First-principles data

Formula, Symmetry, System, Theory, Remark, Result
GaIn₃P₂Sb₂, "R3m, no. 160", -, PET-MAD-S 1.6 (machine-learned potential), -, Hill shear modulus 26.54 GPa; Young's modulus E in the Hill approximation 68.37 GPa; elastic tensor component C11 92.94 GPa; elastic tensor component C12 34.85 GPa; elastic tensor component C13 30.64 GPa; elastic tensor component C33 106.0 GPa
zinc-blende ZnS, F-43m, "As substituting for Zn, 1 in 27", DFT (PBEsol), "doubtful: the moment doesn't fit the electron count, so bands are partly filled on this k-mesh", net spin magnetization integrated over the cell 0.750 μB; maximum local spin moment 0.229 μB
brownmillerite-type C2A, -, "Na_Ca, on 1 of 8 sublattice sites", r2SCAN+D3(BJ)-ATM, -, energy of substitution 4.68 eV
BaPd2Al5, Immm, -, DFT (PBEsol), without LO-TO splitting, top zone-centre optical mode 422 cm^-1